r²SCAN+rVV10 predicts that the (101) facet of TiPb₉O₁₁ (P4, tetragonal) has a γ_surf of 0.49 J m-2.
DFT (r2SCAN) gives the (112) facet of Ga₅Ti₂Zr (I4/mmm, tetragonal) a WF of 4.15 eV.
DFT (r2SCAN) gives Ru₅Ta₃B₂ (P4/mbm, tetragonal) a Wulff shape elongation of 1.04, a particle flatness (Wulff model) of 1, a Wulff area fraction of the main facet family of 34 %, a surface energy weighted by Wulff facet area fractions of 3.137 J m-2, a formation energy at a particle size of 5 nm of -0.261 eV atom⁻¹ and an equilibrium crystal shape (ECS) sphericity Ψ of 0.97.
hybrid DFT (HSE06) gives Ti₃Li₂O₇ (P2₁/m, monoclinic) a theoretical Eg of 4.89 eV.
r²SCAN+rVV10 predicts that OsHo₆O₁₂ (R-3, rhombohedral) has a CBM effective mass of 5.17 m₀.
r²SCAN+rVV10 predicts that the (11-20) surface of MgCdTe2 (P3m1) has a γ_surf of 0.39 J m-2.
RPBE predicts that the (031) facet of Y₃Ge₅ (Fdd2, orthorhombic) (remark: on the first side of (031), next to Ge and Y) has a RPBE energy barrier for dissociative chemisorption of H₂(g) of 0.356 eV, a ΔE‡(H₂* dissociation, RPBE) of 0.44 eV, a transition-state energy ETS for dissociative adsorption of H₂ with the RPBE functional of 0.36 eV and a RPBE dissociative adsorption energy of H₂ (adjacent fragments) of 0.14 eV.
the study of adsorption in the RPA (on RPBE's orbitals and r²SCAN's structures) predicts that the (010) surface of Ga2Te3 (Cc) (sites: 1) has a RPA adsorption energy of H of 0.40 eV.
DFT (r2SCAN) predicts that the (010) facet of Bi₂Hf₃Sb (Cmcm, orthorhombic) has a r²SCAN adsorption energy of H of -1.18 eV, a r²SCAN adsorption energy of S of -2.71 eV and a r2SCAN adsorption energy of H relative to that of S of 1.53 eV.
DFT (r2SCAN) gives PtFe₆₄Si₆₃ (Pm-3m, cubic) a theoretical density of 7.04 g/cc, a cohesive energy of the solid of 4.93 eV atom⁻¹ and a DOS(EF) of 0.144 per eV per atom.
DFT (r2SCAN) predicts that Cd₂BaP₂ (P-3m1, trigonal) has a ΔHf of -0.76 eV atom⁻¹.
r²SCAN+rVV10 predicts that GaHg₂AgS₄ (Pmn2₁, orthorhombic) (elements: metals) has a minimum swap energy ΔE_swap over pairs of unlike atoms of 0.19 eV.
a search for surface states (r²SCAN) gives h-InYO₃ a theoretical extent of unoccupied surface states into the band gap of 0.00 eV, a theoretical energy by which filled surface states extend into the bandgap of 0.14 eV and a theoretical total in-gap energy width of surface states of 0.14 eV.
r²SCAN+rVV10 predicts that In₂SiI₈ (C2/m, monoclinic) has a theoretical density of 4.69 g/cc, a formation energy ΔEcp relative to the most competing phases of 117 meV/atom and a cohesive energy of the solid of 2.40 eV atom⁻¹.
DFT (LDA) predicts that Sc2PtSi (Amm2) has a ΔHf of -1.07 eV atom⁻¹.
DFT (r2SCAN) gives Zn₂RhCa (Pnma, orthorhombic) a bulk elastic modulus of 63 GPa.
DFT (r2SCAN) predicts that the (1-10) facet of ordered Ba₁.₅Sr₀.₅CaWO₆ (P1, triclinic) has a γ_surf of 1.18 J m-2.
DFT (r2SCAN) gives the (100) facet of SnBeAg₂Te₄ (I-4, tetragonal) a γ_surf of 0.44 J m-2.
r²SCAN+rVV10 gives CaGd2Te4 (P2/m) a V/N of 34.7 A^3/atom.
HSEsol gives ordered Hg₀.₂₅Cd₀.₇₅O (Pmn2₁, orthorhombic) a theoretical Eg of 0.47 eV.
G0W0 from r²SCAN gives ordered In₁.₅Al₀.₅O₃ (R-3, rhombohedral) a theoretical electronic energy gap Eg in the G0W0 approximation of 3.81 eV.
HSEsol gives Al₂₇Cu₉As₁₇NSe₁₈ (Pmm2, orthorhombic) a ΔHf of -0.70 eV atom⁻¹.
rev-vdW-DF2 predicts that V₂FeSe₅ (Cmcm, orthorhombic) has a V/N of 19.7 A^3/atom.
r²SCAN+rVV10 gives N2S3O5 (P21/c) a magnetic moment per atom of 0.00 μB/atom.